DFT results

Within ωB97X-D3(BJ), gaseous ZnCl(NiPr2)⁻ (doublet, anion of: chloro(diisopropylamido)zinc) is found to have a zero-point energy of 5.298 eV.
Within ωB97X-D3(BJ), gaseous BMe3(PH3) (name: trimethyl(phosphine)boron) is found to have a zero-point energy of 3.898 eV.
gaseous BrF5⁻ (doublet, anion of: bromine pentafluoride) was studied in ωB97X-D3(BJ), where its zero-point energy equals 0.234 eV, its lowest harmonic wavenumber equals 123 cm-1 and its highest harmonic wavenumber equals 555 cm-1.
gaseous ReO2(NH2) (name: amidodioxorhenium) was studied in ωB97X-D3(BJ), where its zero-point energy equals 0.877 eV, its lowest harmonic wavenumber equals 155 cm-1 and its highest harmonic wavenumber equals 3670 cm-1.
gaseous Zn(OH)(hfac) (name: (hexafluoroacetylacetonato)(hydroxo)zinc) was studied in ωB97X-D3(BJ), where its zero-point energy equals 2.208 eV.
Within ωB97X-D3(BJ), gaseous Ta(NEtMe)3⁺ (doublet, cation of: tris(ethylmethylamido)tantalum) is found to have a zero-point energy of 9.117 eV.
Within ωB97X-D3(BJ), gaseous MoO2S (name: dioxosulfidomolybdenum) is found to have a zero-point energy of 0.214 eV.
Within ωB97X-D3(BJ), gaseous SiMe2(nBu) (name: butyldimethylsilicon) is found to have a zero-point energy of 5.364 eV.